Simulation summary

* Σ43 (761)[-111] symmetric tilt grain boundary in fcc Cu: PBEsol + Landauer transport (remark: the same calculation in r2SCAN missed its lab check) resistance-area product 0.0777 fΩ m², 1 − T̄ (T̄ = mean electron transmission probability) 8.33 %, ballistic Landauer conductance per unit area 1.072 ×10¹⁵ S/m²
* MnP-type NiSi(010) / C11b WSi2(110) junction, bottom-to-top order, 5:8 surface-cell match, maximum strain 2.2%, 2° twist between close-packed rows of successive crystals: PBEsol + Landauer transport (remark: the same calculation in r2SCAN missed its lab check on sharp joins of pure metals; an idealized interface; sensitive to the cell, as the crystal has few channels) resistance-area product 10.0 fΩ m², mean electron reflection coefficient for incidence from the bottom NiSi layer 88.1 %, R̄ (incident from the upper WSi2) 47.9 %, ballistic Landauer conductance per unit area 0.06788 ×10¹⁵ S/m²
* the bcc Mo(110) / about 10 Å of melt-quenched TaN / bcc Mo(110) junction, the lowest in energy of 3 small samples, listed from the bottom up, close-packed rows parallel: r2SCAN + Landauer transport (remark: this method missed its lab check on sharp joins of pure metals; a learned potential made the glass) resistance-area product 4.32 fΩ m², 1 − T̄ (T̄ = mean electron transmission probability) 83.3 %, ballistic Landauer conductance per unit area 0.1928 ×10¹⁵ S/m²
* hcp Ru(0001) / one sheet of graphene / hcp Ru(0001) junction, bottom to top, 13:16:13 surface-cell match, max strain 0.5%, close-packed rows of each layer rotated 14° then 14° from the layer below, zigzag rows for the sheet: r2SCAN + Landauer transport (remark: this method missed its lab check on sharp joins of pure metals; an idealized interface; a layer is distorted or partly rebuilt) resistance-area product 2.42 fΩ m², 1 − T̄ (T̄ = mean electron transmission probability) 80.3 %, ballistic Landauer conductance per unit area 0.3315 ×10¹⁵ S/m²
* the fcc Cu(111) / 4 atomic planes of bcc Ta(110) / fcc Cu(111) junction, listed from the bottom up, matched at 14:10:14 surface cells, strained by up to 2.1%, each crystal's close-packed rows turned from the last one's by 9° then 9°, the two leads twinned: LAK + Landauer transport (remark: the same calculation in r2SCAN missed its lab check on sharp joins of pure metals; an idealized interface) resistance-area product 1.63 fΩ m², 1 − T̄ (T̄ = mean electron transmission probability) 64.5 %, ballistic Landauer conductance per unit area 0.3962 ×10¹⁵ S/m²
* (30-31) boundary between twin-related grains of WC-type MoP: LAK + Landauer transport (remark: the same calculation in r2SCAN missed its lab check on pure metals' clean boundaries) resistance-area product 3.26 fΩ m², 1 − T̄ (T̄ = mean electron transmission probability) 66.3 %, ballistic Landauer conductance per unit area 0.2031 ×10¹⁵ S/m²
* the fcc Rh(111) / fcc Al(111) junction, listed from the bottom up, strained by up to 2.6%, close-packed rows parallel: PBEsol + Landauer transport (remark: the same calculation in r2SCAN missed its lab check; an idealized interface) resistance-area product 0.629 fΩ m², average electron reflection coefficient, incident from the bottom Rh 60.8 %, mean electron reflectance for downward incidence from the upper Al 44.8 %, ballistic Landauer conductance per unit area 0.8397 ×10¹⁵ S/m²
* two MnP-type NiSi(010) electrodes joined by 28.1 O atoms per nm², stack order bottom → top, close-packed rows ∥: r2SCAN + Landauer transport (remark: this method missed its lab check on sharp joins of pure metals; an idealized interface; tunneling, so only an order of magnitude; a lower structure may exist) resistance-area product 985 fΩ m², 1 − T̄ (T̄ = mean electron transmission probability) 99.8 %, ballistic Landauer conductance per unit area 0.001014 ×10¹⁵ S/m²
* the fcc Rh(001) / 6.9 Cl atoms per nm² / fcc Rh(001) junction, listed from the bottom up, close-packed rows parallel: r2SCAN + Landauer transport (remark: this method missed its lab check on sharp joins of pure metals; an idealized interface; it has moments that may be an artifact) resistance-area product 0.526 fΩ m², 1 − T̄ (T̄ = mean electron transmission probability) 55.4 %, ballistic Landauer conductance per unit area 1.055 ×10¹⁵ S/m²
* asymmetric 46.4° grain boundary (12 -11 5)/(16 -3 -5) (Σ29) in bcc Mo: LAK + Landauer transport (remark: the same calculation in r2SCAN missed its lab check) resistance-area product 1.02 fΩ m², average electron reflection coefficient, incident from the (12 -11 5) grain 53.6 %, average electron reflection coefficient, incident from the (16 -3 -5) grain 55.1 %, ballistic Landauer conductance per unit area 0.5306 ×10¹⁵ S/m²
* Σ77 (645)[11-2] symmetric tilt grain boundary in fcc Ir: LAK + Landauer transport (remark: the same calculation in r2SCAN missed its lab check) resistance-area product 0.515 fΩ m², 1 − T̄ (T̄ = mean electron transmission probability) 49.3 %, ballistic Landauer conductance per unit area 0.9580 ×10¹⁵ S/m²
* N-terminated rock-salt TiN(111) / Al-terminated θ-CuAl2(110) junction, bottom-to-top order, 19:7 surface-cell match, maximum strain 1.4%, 10° twist between close-packed rows of successive crystals: PBEsol + Landauer transport (remark: the same calculation in r2SCAN missed its lab check on sharp joins of pure metals; an idealized interface; may not be converged; a layer is distorted or partly rebuilt; a lower structure may exist) resistance-area product 3.41 fΩ m², mean electron reflection coefficient for incidence from the bottom TiN layer 82.4 %, R̄ (incident from the upper CuAl2) 75.3 %, ballistic Landauer conductance per unit area 0.2313 ×10¹⁵ S/m²